With DFT-HSE06, we obtain for the Sc_Hf-Mg_Hf associate in ferroelectric orthorhombic hafnium(IV) oxide a metastable (−/2−) double acceptor level above the valence band of 1.94 eV, a metastable (−/2−) double acceptor level below the conduction band of 4.14 eV, a metastable (2−/3−) triple acceptor level above the valence band of 1.44 eV and a metastable (2−/3−) triple acceptor level below the conduction band of 4.65 eV.